At the DFT-r2SCAN level, V_Mg^× in tetragonal ordered Mg0.25Zn0.75O in I4/mmm (40-atom cell) shows an average displacement of first-nearest-neighbor atoms away from the defect site of 0.159 Å and a maximum host-atom displacement of 0.180 Å. According to DFT-r2SCAN, V_Rb^× in rhombohedral RbNa2Au3Bi2 in R-3m (32-atom cell) has an average displacement of first-nearest-neighbor atoms away from the defect site of -0.038 Å and a maximum host-atom displacement of 0.152 Å.